MS2 predicts that rock-salt SrSe in Fm-3m (+1.5% uniaxial strain along [001], other dimensions held) has a hole eff. mass (directional harmonic avg.) of 0.490 m₀, a strain energy of 1.694 meV/atom and a σ (uniaxial, tension positive) of 1.436 GPa.

DFT-LDA gives B1 sodium iodide (pressurized to 2 GPa) a hole eff. mass (directional harmonic avg.) of 0.645 m₀.